Simulation summary

reaction Ir(cod)(Cp)* + O* → Ir(cod)* + cyclo[CH(O)CHCHCHCH]* on Ir(211), cod: 1,5-cyclooctadiene by harmonic transition-state theory on rev-vdW-DF2 (remark: this method missed its lab check on barriers; the path may rise further; a much lower path may exist; only an estimate, as no saddle converged) -> log10(k_f/s⁻¹) at 200 °C, per site at unit coverages -4.4, log10(k_f/s⁻¹) at 300 °C, per site at unit coverages -1.5, log10(k_f/s⁻¹) at 400 °C, per site at unit coverages 0.6, base-10 logarithm of the per-site reverse rate constant in s⁻¹ at 300 °C and unit coverages -25.4